| compound | space group | system | method | result |
|---|---|---|---|---|
| PtO2 | Cmce | temperature: 600, bands: hse06, doping: 21 | r2SCAN's bands fitted to HSE06's (with spin-orbit coupling) | band gap Eg used in the calculation (HSE06 including spin–orbit interaction, overlap counted as negative) 3.07 eV |
| Tl2In4GeSe8 | P21 | - | r2SCAN | ρ 5.81 g/cm³; E_compound − E_competing phases 64 meV per atom; cohesive energy Ec 3.09 eV per atom |